Computed values

According to DFT-HSE06, CaBeO2 (I-42d) has an energy at which optical absorption first reaches 10 per micrometre of 7.415 eV, a spectral reflectance at 589 nm of 7.814 %, a real part of the complex refractive index at 589 nm of 1.776, an extinction coefficient κ (λ = 589 nm) of 0.000, a real part of the complex refractive index at 193 nm of 2.062 and an extinction coefficient κ (λ = 193 nm) of 0.000.
At the DFT-HSE06 level, Au4CdHgBr8 (Amm2) (on the lattice of Ag4CdHgBr8) shows an energy at which optical absorption first reaches 10 per micrometre of 4.055 eV, a spectral reflectance at 589 nm of 13.88 %, a real part of the complex refractive index at 589 nm of 2.188, an extinction coefficient κ (λ = 589 nm) of 0.002, a real part of the complex refractive index at 193 nm of 1.983 and an extinction coefficient κ (λ = 193 nm) of 1.357.
According to TASK, SO3 (P2_1/c) ((001) plane strained biaxially by +3%) has an energy at which optical absorption first reaches 10 per micrometre of 7.787 eV, a spectral reflectance at 589 nm of 5.223 %, a real part of the complex refractive index at 589 nm of 1.593, an extinction coefficient κ (λ = 589 nm) of 0.000, a real part of the complex refractive index at 193 nm of 1.784 and an extinction coefficient κ (λ = 193 nm) of 0.000.
At the PBE0 level, As4GeS8 (F-43m) (under 4.5 GPa pressure) shows an energy at which optical absorption first reaches 10 per micrometre of 2.972 eV, a spectral reflectance at 589 nm of 30.92 %, a real part of the complex refractive index at 589 nm of 3.505, an extinction coefficient κ (λ = 589 nm) of 0.000, a real part of the complex refractive index at 193 nm of 1.894 and an extinction coefficient κ (λ = 193 nm) of 2.451.